DFT results

The (110) surface plane of RuCuAl₃ intermetallic (I4mm, #107) (film thickness 4.4 Å) was studied in DFT (PBEsol) (remark: doubtful), where its D(E) averaged from about 0.2 eV below to about 0.2 eV above EF equals 0.503 states/eV per atom. indium aluminum selenide (InAlSe₂) (P-1, #2) was studied in HSE06 hybrid DFT, where its calculated smallest direct gap equals 1.389 eV. Within HSE06 hybrid DFT, a neutral Al vacancy (site 1 of 4) in Ga₃Al₄P₆As (Cm, #8) (28-atom supercell) (remark: doubtful: the moment doesn't fit the electron count, so bands are partly filled on this k-mesh) is found to have a calculated width of the largest electronic gap close to EF of 1.136 eV, a calculated energy gap between occupied and unoccupied states of 0.000 eV, a M_tot per cell of 2 μB and a largest local spin magnetic moment μ_spin of 0.430 μB. Ni substituting for Al in Ag7Al (P4/mmm) (1 in 4) was studied in DFT (PBEsol), where its D(E) averaged from about 0.4 eV below to about 0.4 eV above EF equals 0.345 states/eV per atom. Ca₈Sb₅P (I-4, #82) was studied in GAM, where its D(E) averaged from about 0.4 eV below to about 0.4 eV above EF equals 0.586 states/eV per atom. Neutral Mg on the Zr site (site 5 of 5) in Mg₃HfZr₁₂ intermetallic (P4/mmm, #123) (32-atom supercell) was studied in OFR2, where its D(E) averaged from about 0.4 eV below to about 0.4 eV above EF equals 1.155 states/eV per atom. Within PBEsol+SOC, the (11-20) surface of Eu2O2S (P-3m1) (3.8 Å film) is found to have a workfunction of 4.4 eV. Within PET-OMat-S (machine-learned potential), the (10-10) surface plane of MgCu₃Zn₂ intermetallic (P6₃/mmc, #194) (film thickness 3.6 Å) is found to have a specific surface energy of 1.3 J/m^2. Within rev-vdW-DF2, zirconium molybdenum boride (ZrMo₂B₄) (C2/m, #12) is found to have a D(E) averaged from about 0.4 eV below to about 0.4 eV above EF of 0.370 states/eV per atom. Ta substituting for Ti (site 2 of 2) in AgCrTiS4 (P2) (1 in 4) was studied in HSE06 hybrid DFT, where its calculated width of the largest electronic gap close to EF equals 0.542 eV, its calculated energy gap between occupied and unoccupied states equals 0.000 eV, its M_tot per cell equals 11 μB and its largest local spin magnetic moment μ_spin equals 2.987 μB. The (10-10) surface of MgScGa (P63/mmc) (16.4 Å film) was studied in MACE-MPA-0 (machine-learned potential), where its specific surface energy equals 1.4 J/m^2. Within WC, a neutral Al-on-Au antisite in HfAuAl (P-6m2) (36-atom cell, from the pure elements) (remark: doubtful: it includes the strain energy of another functional's geometry) is found to have a formation enthalpy of 0.5 eV.